Computed values

- hexagonal In3Ag2PdLa3(0001) surface (P-62m), top layer La3Pd, then Ag2In3: r2SCAN meta-GGA work function 2.72 eV
- GaNbO4 (C2/m), Si on Ga's site: r2SCAN with HSE06 band edges (remark: further charges may be stable) luminescence band width at 300 K for capture of a hole by the defect with charge 0 0.68 eV
- AgMgAsO4 (I-4), Mg on As's site: r2SCAN with HSE06 band edges (remark: further charges may be stable) unpaired electron count at charge -2 1
- orthorhombic CuBaF4(110) surface (Cmc21), top layer F, then Ba: r2SCAN meta-GGA calculated surface electronic gap 0.86 eV
- CdGe0.375Si0.625As2 (I-42d), random alloy: r2SCAN+rVV10 alloy mixing energy E_mix 0.8 meV per atom, mixing enthalpy interaction parameter 0.013 eV per shared site, density 5.28 g/cm^3, volume in excess of the Vegard's law prediction 0.0 %
- tetragonal ordered Hf0.875Zr0.125O2(101) surface (I-4m2), top layer 2 O, then 2 O and 4 Hf, from the bulk band edges: r2SCAN meta-GGA ionization potential 7.59 eV
- monoclinic LaBa5S6(131) surface (C2/m), top layer S, then Ba5LaS4: r2SCAN+rVV10 work function 1.72 eV
- rhombohedral Mo2O3 (R-3c): r2SCAN+U dNN(Mo–O) 2.11 Å
- bixbyite In2O3, vacancy-Hf pair (VIn–HfIn): PBE0 binding energy of the complex for (Hf(In)-V(In))[-2] formed from Hf(In)[+1] + V(In)[-3] (> 0 is attractive) 1.50 eV
- B2 RhTi(111) surface (Pm-3m), top layer half a plane of Ti, then Rh: r2SCAN meta-GGA work function 3.61 eV
- WFe2 (P63/mmc), (10-10) surface, ending in half a plane of Fe over 2 Fe and W2Fe: r2SCAN meta-GGA surface relaxation Δz of the outer Fe atoms (relative to the slab center, outward positive) -0.15 Å
- rhombohedral In2Ti2N(10-14) surface (R-3m), top layer TiIn, then N: r2SCAN meta-GGA direction-averaged surface stress (tensile positive) 1.8 N/m
- cubic ordered In0.25Al0.75P (P-43m), self-trapped hole: r2SCAN meta-GGA (remark: no self-trapped carrier was found) trapping energy 0.00 eV
- CsCl-type GaNi, neutral Ni vacancy (VNi), under nickel-rich conditions: r2SCAN meta-GGA E_f (unrelaxed) 0.43 eV, change in total magnetic moment 0.0 μ_B
- monoclinic Sn3AuSr3(20-1) surface (C2/m), top layer Sr, then Sr2Sn: r2SCAN meta-GGA work function 2.54 eV
- cubic ordered Cd0.25Zn0.75S (P-43m), N dopant on a S site (NS): r2SCAN with HSE06 band edges (remark: further charges may be stable) photoluminescence linewidth at 300 K for recombination of a conduction-band electron with the defect in charge state 0 0.38 eV